Simulation summary

Crystal, Space group, System, measured, Method, Remark, net magnetic moment μ [μB per atom]
Ni5Ag, Cmmm, on the lattice of Ni5In, -, r2SCAN+rVV10, -, 0.58
MnCuZn6, P4/mmm, "+2% biaxial strain in the (001) plane, other dimensions held", -, mTASK, -, 0.49
Mn₂InGa, P4/mmm, -, -, LDA, -, 1.35
CoGaGe, P4/nmm, -, -, GGA-PBEsol, -, 0.16
ScFeO₃, Amm2, -, -, AM05, not the ground state, 0.92
CrIr₃, Pm3̄m, +0.75% equibiaxial strain in (110), -, r²SCAN, -, 0.34
D019 WCo3, P63/mmc, -, -, BEEF-vdW, -, 0.24
Cd₂CuZnO₄, P4̄2m, -, -, r²SCAN, doubtful: it relaxed to a cell whose proportions differ from the given one's by over 8%, 0.12
TiPtCu₂, P4/mmm, same cell size and shape as HfPtCu₂, -, HSE, -, 0.42
AgCuF₆, R3̄, -, -, TASK, -, 0.03
Sc₃CoNiPt, I4/mmm, -, -, rev-vdW-DF2, -, 0.07
NaRuF₆, R3̄, +0.5% equibiaxial strain in (0001), -, r²SCAN, -, 0.38
Mn9CoPt2, P-3m1, -, -, HSE, "not the ground state; doubtful: the run may have ended in a false, metastable or unconverged electronic or spin state", 1.11
SrZrCo2, P4/mmm, on the lattice of CaZrCo2, -, HSE12s, -, 0.57
HfZrMn₄, F4̄3m, "under uniaxial strain of +1% in the [110] direction, other dimensions fixed", -, GGA-PBEsol, -, 0.46
MgNiO₂, Pmmm, "under uniaxial strain of -4.5% in the [001] direction, other dimensions fixed", -, DD-RSH-CAM, -, 0.00
Eu₂FeH₆, Fm3̄m, -, -, GGA-PBEsol, -, 1.56
1T-VSe2, P-3m1, +0.8% biaxial strain in the (0001) plane, -, LDA, -, 0.13
GdNi4Sn, Cmmm, -, -, GGA-PBEsol, -, 1.18
TiPdCuAu, I-4m2, -, -, r²SCAN, -, 0.16
Ru2RhCo, P2/m, on the lattice of Ru2RhPt, -, LDA, -, 0.01
FeCo₂Pb, Fm3̄m, -, -, r²SCAN, -, 1.50
CoPd3, Pm-3m, -, "CoPd3 (phase not stated): saturation moment per atom 0.85 μB (extrapolated to 0 K and infinite field, magnetic induction)", r2SCAN+rVV10, -, 0.80
FePdCu₂, P4mm, -, -, HSE, -, 0.87